Within vdW-DF-C09, Ta2TiVSe8 [C2/m] is found to have a net magnetization of 0.17 μB/atom.

Ta3Mn3Sb2 [Pmm2] was studied in GGA-PBEsol, where its net magnetization equals 0.69 μB/atom.

The (11-20) surface of PtCoO2 [R-3m] (7.0 Å film) was studied in LDA, where its net magnetization equals 0.17 μB/atom.

Within GGA-PBE, a CeFeNiSi(001) slab [Cmcm] (4.0 Å thick layer) is found to have a net magnetization of 0.05 μB/atom.

Within revPBE, a TiCoCu2(110) slab [Pmmm] (6.5 Å thick layer) (remark: doubtful) is found to have a net magnetization of 0.07 μB/atom.

A 2D form of orthorhombic chromium(II) iodide (N = 2 layers) was studied in LDA (remark: doubtful), where its net magnetization equals 1.33 μB/atom.

Sr2MnSnO6 [P-3m1] was studied in PBEsol+U, where its net magnetization equals 0.30 μB/atom.

Within GGA-PBEsol, a CoCuAl2(110) slab [P4/mmm] (8.1 Å thick layer) (remark: doubtful) is found to have a net magnetization of 0.08 μB/atom.

a CaCo2As2(100) slab [I4/mmm] (8.0 Å thick layer) was studied in GGA-PBE, where its net magnetization equals 0.00 μB/atom.

Within GGA-PBEsol, FeIrCo12 [R-3] (remark: doubtful) is found to have a net magnetization of 1.58 μB/atom.

A film, in (010) orientation, of CoFe (~12 Å slab cut parallel to {110} of the cubic parent structure, with Mo occupying the outermost Fe sites) was studied in GGA-PBE, where its net magnetization equals 1.46 μB/atom.

CuCdHf2O6 [R3] was studied in GGA-PBEsol (remark: doubtful), where its net magnetization equals 0.10 μB/atom.

Within GGA-PBE, the (100) face of LiMnAsO4 (lithium manganese arsenate) [I-4] (7.5 Å thick layer) is found to have a net magnetization of 0.71 μB/atom.

a PdNi(11-20) slab [R-3m] (6.7 Å thick layer) was studied in GGA-PBE, where its net magnetization equals 0.52 μB/atom.

Within PW91, IrRhPt2O8 [Immm] is found to have a net magnetization of 0.02 μB/atom.

a Ru3Ga(0001) slab [P6_3/mmc] (6.5 Å thick layer) was studied in GGA-PBE, where its net magnetization equals 0.14 μB/atom.

a RhCo2(10-10) slab [P-3m1] (6.8 Å thick layer) was studied in GGA-PBE, where its net magnetization equals 1.44 μB/atom.

a NiFe(11-20) slab [R-3m] (7.4 Å thick layer) was studied in GGA-PBEsol, where its net magnetization equals 1.69 μB/atom.

Within WC, a Fe2Pt3Ni(001) slab [P2/m] (19.8 Å thick layer) is found to have a net magnetization of 1.31 μB/atom.

Within GGA-PBE, α-Sr2CrO4 [I4/mmm] is found to have a net magnetization of 0.28 μB/atom.

Within LDA, a Heusler TiCo2Sn(110) slab [Fm-3m] (6.4 Å thick layer) is found to have a net magnetization of 0.00 μB/atom.

The (11-20) surface of CdMnTe2 [P-3m1] (6.4 Å film) was studied in GGA-PBE, where its net magnetization equals 1.21 μB/atom.

a Cr2SbTe(11-20) slab [P-6m2] (8.0 Å thick layer) was studied in HSE, where its net magnetization equals 1.76 μB/atom.

A film, in (111) orientation, of Ni3Fe (~10 Å thick) was studied in GGA-PBEsol, where its net magnetization equals 1.26 μB/atom.